Simulation summary

compound & symmetry & case & theory & remark & result \\
\hline
SiGe etching by aqueous OH⁻ plus N(CH3)4⁺ (cluster Si(GeH3)2(OH)-GeH3, Si-Ge bond broken) & - & explicit solvation by 3 extra waters, 1 molar etchant in preassociated form, associative channel & LC-ωPBE-D3(BJ)/SMD//B3LYP-D4 & this method missed its lab check; the change with temperature is unreliable; ωB97M-V's barriers for Ge and SiGe are far above those from measured etch rates & common logarithm of the transition-state theory (TST) rate per bond per second with 1 molar pre-associated etchant at 80 °C 3.7 \\
BiSbTe3 & P2/m & Sn on Sb's site, an ordered alloy, in the growth that favours it most, with chemical potentials relative to the elements of -0.58 eV for Sn and -0.33 eV for Sb & r2SCAN+rVV10 with HSE06 band edges + a hydrogenic model with r2SCAN's band mass & an unsure finite-size correction; not checked against measurements & formation energy at the VBM for charge state 0 0.22 eV \\
diamond-cubic germanium & - & substitutional Hg dopant (Hg_Ge), at the measured lattice, charge 0, spin 1, about C3v symmetry, nucleus: Ge with 4 Ge at 2.42 to 2.45 Å, 4.1 Å from the atom with the most spin, mean of 3 alike & HSE06 & the ground state is unsure; probably depends on the cell's size; sensitive to the k-mesh & spin density integrated over the atom's Voronoi cell 0.009 electrons; integrated s spin density inside the atomic PAW sphere -0.001 electrons; p-orbital spin population in the atom's PAW sphere 0.003 electrons; d-orbital spin population in the atom's PAW sphere 0.002 electrons \\
zinc-blende CdTe & F-43m & interstitial H, net spin 1 μB at charge 0 and 0 μB at charge -1 & HSE06 & one charge is never the lowest (negative U) & (0/−) charge transition level above the VBM 0.88 eV; (0/−) charge transition level below the CBM 0.63 eV \\
cubic beryllium selenide & F-43m & fully relaxed (111)[1-10] shear deformation & r2SCAN & - & interatomic distance of the most elongated Be-Se neighbor pair at 17.5% applied shear strain 2.274 Å; interatomic distance of the most elongated Be-Se neighbor pair at 21% applied shear strain 2.289 Å; interatomic distance of the most elongated Be-Se neighbor pair at 24.5% applied shear strain 2.306 Å; interatomic distance of the most elongated Be-Se neighbor pair at 28% applied shear strain 2.327 Å; interatomic distance of the most elongated Be-Se neighbor pair at 31.5% applied shear strain 2.351 Å; interatomic distance of the most elongated Be-Se neighbor pair at 35% applied shear strain 2.383 Å \\
octafluorocyclobutane adsorbed on bare wurtzite ZnO(10-10) & - & coverage 0.75 × 10¹⁴ cm⁻², molecular state & r2SCAN+rVV10 & not checked against measurements & adsorption energy, negative when adsorption is favourable -0.59 eV \\
the reaction CNH2* → NH2* + C* on Al-terminated Ni2Al3(10-11) & - & - & optB88-vdW//rev-vdW-DF2 & not checked against measurements & reaction energy for separately adsorbed reactants and products -1.64 eV \\
rhombohedral LaAlO3 & R-3c & Fe on Al's site, net spin 3 μB at charge +2 and 2 μB at charge +1 & r2SCAN & the spin is unsure; such values missed their lab check & Franck–Condon relaxation energy in charge state +2 after a vertical transition from charge state +1 0.63 eV; Huang–Rhys factor in charge state +2, starting from the geometry of charge state +1 12; ħω_eff, charge state q = +2, along the +2/+1 configuration coordinate 39 meV; Franck–Condon relaxation energy in charge state +1 after a vertical transition from charge state +2 0.67 eV; Huang–Rhys factor in charge state +1, starting from the geometry of charge state +2 13; ħω_eff, charge state q = +1, along the +2/+1 configuration coordinate 41 meV \\
monoclinic gallium(III) oxide & - & Br-on-O substitution (Br_O), O site type: 3 × Ga at mean 1.91 Å, spin polarization 0 μB at q = +3 and 1 μB at q = +2 & HISS & one charge is never the lowest (negative U); from an extrapolated curve; such values missed their lab check & Franck–Condon relaxation energy in charge state +3 after a vertical transition from charge state +2 3.14 eV \\
HfO2/SiO2 on s-Si0.75Ge0.25(001) (pseudomorphic to Si) & - & Si atom (bonded to 4 O at 1.60 to 1.67 Å; 2.7 Å from the defect's centre; 2.4 Å into the amorphous SiO2 from the Si0.75Ge0.25/SiO2 interface at the channel's lower face) at interstitial H (charge +1; 2.8 Å into the amorphous SiO2 from the SiO2/HfO2 interface nearest the channel's lower face) in a stack & HSE06 ΔSCF & atoms' shifts narrowly missed their lab check; one small model of the interface; the alloy is an ordered stand-in; the frozen core made Si's shifts 12% too large in test molecules; includes this model's interface dipole & ΔBE(Si 2p) vs. the interior average of defect-free Si0.75Ge0.25 4.97 eV \\
intermediate of the gas-phase protolysis Pt(CH3)2(cod) + PH3 → Pt(CH3)(PH2)(cod) + CH4 & - & singlet, whose only reacting bonds are the old Pt-C and the new Pt-P; cod: 1,5-cyclooctadiene & ωB97X-D3(BJ) & - & H–C distance (bond formed in the reaction) 2.45 Å; H–C Mayer BO (bond made in the reaction) 0.04 \\
perovskite SrHfO3 with 1 Na for Sr and 1 F for O in 8 formula units & - & lowest arrangement found, stress-free, space group Pm & r2SCAN+rVV10 & not checked against measurements & fraction of O character at the top of the valence band 0.94; fractional contribution of hafnium to the conduction band edge 0.83; fractional contribution of strontium to the conduction band edge 0.11; fractional contribution of oxygen to the conduction band edge 0.06 \\
hydroxylated anatase TiO2(001), with 4.7 terminal OH per nm² & - & P atom (bonded to 3 O and C) of intact adsorbed BuPO3H2, coverage 0.78 per nm² & r2SCAN ΔSCF on r2SCAN+rVV10 geometries & not checked against measurements; the real surface's full reconstruction is left out & core-level P 2p3/2 binding-energy shift (relative to P bonded to 3 O and C in gaseous BuPO3H2) -0.09 eV; initial-state part of the P 2p3/2 shift (relative to P bonded to 3 O and C in gaseous BuPO3H2) 1.28 eV; final-state (screening) part of the P 2p3/2 shift (relative to P bonded to 3 O and C in gaseous BuPO3H2) -1.37 eV \\
F occupying the oxygen site in a-InGaZnO4 & - & O site whose first coordination shell was Ga, Ga, Zn and In at 1.86, 1.90, 2.06 and 2.29 Å, respectively & HSE06 (relaxed in HSE06) & a learned potential made the glass; not checked against measurements; one site in one model & Fermi level, counted upwards from the conduction band minimum, at which the ion takes two electrons and parts into a neutral O vacancy and a distant ion (charge +1) 0.46 eV \\
Ru(c-CCHCHCHCHCH)* → Ru* + c-CCHCHCHCHCH* on Ru(0001) & - & - & harmonic transition-state theory on rev-vdW-DF2 & this method missed its lab check on barriers; an adsorbate's ring lies on the surface, and has nearly left its metal & log10 of the rate constant of the forward reaction in s⁻¹ at 200 °C 9.3; log10 of the rate constant of the forward reaction in s⁻¹ at 300 °C 9.9; log10 of the rate constant of the forward reaction in s⁻¹ at 400 °C 10.4 \\
indium zinc oxide (amorphous, 5 In per 1 Zn) & - & O atom (bonded to 4 In; 3.07 Å from the defect) at an O vacancy (charge 0; the missing O was bonded to 4 In; nearest metals In at 1.9 Å, In at 2.3 Å, In at 2.5 Å, In at 2.7 Å and Zn at 3.1 Å) & LAK on r2SCAN geometries & such values missed their lab check; a learned potential made the glass; it may ionize in a larger cell & C_Q(¹⁷O) 2.59 MHz \\